Simulation summary

Q: What does HSE12 give for Ru<sub>3</sub>W (I4/mmm, #139)?
A: The calculated electronic band gap is 0.00 eV.

Q: What does vdW-DF2 give for the Pt<sub>3</sub>Co<sub>8</sub>(100) surface (C2/m, #12) (11.7 Å thick layer)?
A: The calculated electronic band gap is 0.00 eV.

Task: estimate the DFT-HSE06 result for the Fe<sub>2</sub>RuZr<sub>3</sub>(101) surface (P4/mmm, #123) (9.0 Å thick layer).
Answer: calculated electronic band gap 0.00 eV

Task: estimate the DFT-HSE06 result for BiSb2GaTe6 (P1).
Answer: calculated electronic band gap 0.61 eV

Task: estimate the DFT (LDA) result for CoCr<sub>2</sub>Ge (F-43m, #216) (remark: doubtful).
Answer: calculated electronic band gap 0.00 eV

Q: What does HSE06+D3(BJ) give for HfSTe (P3m1, #156)?
A: The calculated electronic band gap is 0.33 eV.

Q: What does DFT-HSE06 give for Zr<sub>2</sub>Ti<sub>5</sub>HfO<sub>2</sub> (I4/mmm, #139)?
A: The calculated electronic band gap is 0.00 eV.

Q: What does DFT-HSE06 give for InGa2AlS6 (C2/c)?
A: The calculated electronic band gap is 2.28 eV.